- reactant complex of the gas-phase ligand exchange NbH3Cp2 + AlCl3 → NbH3CpCl + AlCpCl2, singlet: ωB97X-D3(BJ) Nb–C separation for the bond that undergoes scission in the reaction 2.36 Å, Nb–C Mayer BO (bond cleaved in the reaction) 2.26, Al–Cl separation for the bond that undergoes scission in the reaction 2.13 Å, Al–Cl Mayer BO (bond cleaved in the reaction) 1.06, distance between the Nb and Cl atoms that become bonded in the reaction 3.87 Å, Mayer bond order (MBO) of the Nb–Cl bond created during the reaction 0.03